We ran GGA-PBEsol on the (11-20) surface of Cd2Zn3S3Te2 (space group R3m) (8.2 Å film) and found that its avg. NN distance rNN is 2.391 Å, its slab thickness d between the centres of the outermost atoms is 7.457 Å and its shortest nearest-neighbor distance is 2.247 Å.
When a neutral W vacancy (VW) (site 1 of 2) in W₂TaN₃ (space group P31c) (36-atom supercell) is calculated with r²SCAN, the DOS within ~0.4 eV of EF is 0.324 states/eV per atom.
We ran GGA-PBEsol on a neutral N vacancy (VN) in titanium mononitride (space group Immm) (+1% biaxial (110) strain, 32-atom supercell, N-rich conditions) and found that its formation energy is 2.9 eV.
When KRbBrI (110) (space group P4/mmm) (film 10.6 angstroms in thickness) is calculated with PBE+D3(BJ), the surface energy is 0.2 J m-2.
We ran GGA-PBEsol on high-temperature barium germanate and found that its calculated band gap is 3.7 eV.
We ran r²SCAN+rVV10 on Zr₂N (001) (space group P4₂/mnm) (film 6.6 angstroms in thickness) and found that its DOS within ~0.2 eV of EF is 0.813 states/eV per atom.
We ran GGA-PBEsol on beta-NaFeO2-type magnesium silicon nitride (100) (film 13.2 angstroms in thickness) and found that its ionization potential (IP) is 4.9 eV.
When CoNiB2 (space group Pmc21) is calculated with GGA-PBE, the DOS within ~0.2 eV of EF is 0.595 states/eV per atom.